A (001) slab of Sr2Pd (approximately 10 Å thick, with La on the outermost Sr sites) was studied in HSE06, where its calculated band gap equals 0.00 eV.
Neutral V(Ca) in CaPd7 (Fm-3m) (supercell size: 32 atoms) was studied in r2SCAN+SOC, where its electronic density of states near the Fermi level (within about 0.4 eV) equals 1.202 states/eV per atom.